Crystal, Symmetry, Case, Method, Remark, net magnetization [Bohr magnetons per atom]
RuRhCo3, "Cm, no. 8", -, DFT-PBEsol, -, 0.60
YMn2Si2, I4/mmm, "(100) surface, 3.8 Å film", vdW-DF-C09, -, 1.05
Mn4CuS8, "F-43m, no. 216", -, DFT-PBEsol, not the ground state, 0.38
SrMnSi, -, "film with its surfaces parallel to the (100) planes, with a thickness of about 10 Å, orientation given in the ordered crystal's own axes", DFT (r2SCAN), -, 0.86
Co2AgAl3, P4/mmm, "(110) surface, 4.0 Å film", DFT (LDA), -, 0.21
K2FeRuO6, "R3m, no. 160", -, DFT-PBEsol, -, 0.13
HfCoNiGa, F-43m, "(110) surface, 4.2 Å film", r2SCAN+rVV10, -, 0.15
CaVAs2O8 (100) surface, "C2/m, no. 12", d_slab = 4.0 Å, EV93, -, 0.08
VIr2, I41/amd, "(001) surface, 5.8 Å film", v2-sregTM, -, 0.04
CoPt2, Cmcm, "(001) surface, 9.5 Å film", DFT-PBEsol, -, 0.89
MnNiV2O7, C2, -, HSE12, not the ground state, 0.64
Ti5MoMn6, -, "film with its surfaces parallel to the (001) planes, roughly 12 Å in thickness, a {110} face of the cubic parent, outermost titanium substituted with zirconium", DFT-PBEsol, -, 0.40
SmPdP, P63/mmc, "(11-20) surface, 4.1 Å film", DFT (r2SCAN), -, 1.82
Ta2MoO6, "C2/m, no. 12", -, DFT-PBEsol, -, 0.27
TiMnRhCo (110) surface, "F-43m, no. 216", d_slab = 8.4 Å, DFT (r2SCAN), doubtful, 1.12
TiMnPtAl (110) surface, "F-43m, no. 216", d_slab = 8.5 Å, hybrid DFT (HSE06), doubtful, 0.50
MnFe3Ni, R3m, "(11-20) surface, 7.3 Å film", DFT (r2SCAN), -, 2.50
Cs2IrFCl5, "I4mm, no. 107", -, DFT (r2SCAN), -, 0.11
V2Pd2AgAu, "C2, no. 5", -, WC, -, 0.00
RuZn2Si, -, "film with its surfaces parallel to the (10-10) planes, around 10 Å in thickness, indices relative to the ordered structure's axes, outermost Ru exchanged for Fe", DFT (LDA), -, 0.12
Fe3Ga2, R-3m, "(11-20) surface, 6.1 Å film", vdW-DF-cx, -, 1.37
EuIn4, C2/m, "(110) surface, 8.8 Å film", hybrid DFT (HSE06), -, 1.45
Sc2Mn2CoAl, C2/m, -, PBEsol+SOC, -, 0.28
K2MnI5 (100) surface, "I4mm, no. 107", d_slab = 12.5 Å, DFT-PBEsol, -, 0.50
Co3Ni2AgAl15, "Cm, no. 8", -, DFT-PBEsol, -, 0.07
Nb2VC2, -, "film with its surfaces parallel to the (001) planes, around 11 Å in thickness, indices relative to the ordered structure's axes, outermost V exchanged for Cr", hybrid DFT (HSE06), -, 0.35
TiMnCoGe (110) surface, "F-43m, no. 216", d_slab = 4.1 Å, rev-vdW-DF2, doubtful, 0.43
corundum-type V2O3 (11-20) surface, "R-3c, no. 167", d_slab = 7.2 Å, r2SCAN+D3(BJ)-ATM, -, 0.80
Y3Fe2B2N3 (100) surface, "I4/mmm, no. 139", d_slab = 3.4 Å, optB86b-vdW+SOC, -, 0.39
MoPt6Ni5 (001) surface, "Immm, no. 71", d_slab = 11.4 Å, DFT (r2SCAN), -, 0.33
MgCrAlO4, Imma, -, DFT-PBEsol, -, 0.43
UPt3, P63/mmc, "(0001) surface, 9.9 Å film", rVV10, -, 0.42